Within HSE, the (20-1) surface of CsAg3Se2 in C2/m (ending in Ag over AgSe, from the bulk band edges) is found to have an ionization energy of 4.61 eV. Within r²SCAN, a CaP₇(102̄) slab in P2₁/c (terminated by CaP over 2 P, from the bulk band edges) is found to have an ionization energy of 4.47 eV.